Calculated properties

HSE06-D3(BJ)//r²SCAN+rVV10 predicts that the reaction O-H* + Hf(NMe2)4 → O-Hf(NMe2)3* + HNMe2 (Hf(NMe2)4 = tetrakis(dimethylamido)hafnium) at a full inhibitor layer of methanesulfonic acid (bound by MeSO3H + OH* → CH3SO3* + H2O; 3.4 per nm²) on amorphous SiO2 surface bearing 4.1 OH groups per nm² (simulation cell cross-section 1.45 nm²) (remark: not checked against measurements; from a constrained structure, not a true saddle; one patch of a glass that a learned potential made; the slab has a lower form) has a transition-state energy referenced to the reactants at infinite separation of 0.98 eV and an energy barrier with respect to the adsorbed state of 1.86 eV.
DFT-r2SCAN gives a Zn atom (neighbours O at 2.08, 2.13, 2.15 and 2.15 Å; H at 1.58 Å; nearest metal Zn at 2.73 Å; 1.58 Å from the defect) at an O vacancy holding one H (charge -1; as H on metal; the missing O was bonded to 1 In and 3 Zn; nearest metals In at 1.4 Å, Zn at 2.2 Å, Zn at 2.4 Å, Zn at 3.0 Å and In at 3.2 Å) in amorphous InGaZnO4 (remark: such values missed their lab check; a learned potential made the glass; metals trap two of the electrons, and in HSE06 such forms are almost never as stable as charge +1; includes a lasting rearrangement of the glass) a ⁶⁷Zn C_Q of -23.4 MHz and a quadrupole asymmetry parameter η of 0.82.